Simulation summary

| crystal | case | theory | result |
|---|---|---|---|
| alpha-PbO2-type MgF₂ | neutral fluorine-site vacancy (V_F), F-rich chemical potentials | DFT-r2SCAN | unrelaxed defect formation energy 7.30 eV; ΔM_tot 1 μB |
| monoclinic Sr₂ScSbO₆ | (010)-oriented surface, terminated by 2 O over Sr₂ScSbO₂ | DFT-r2SCAN | E_SS − E_V (filled surface states) 0.47 eV; depth of empty surface states below the conduction band minimum 1.25 eV; direction-averaged surface stress (tensile positive) 0.8 N/m |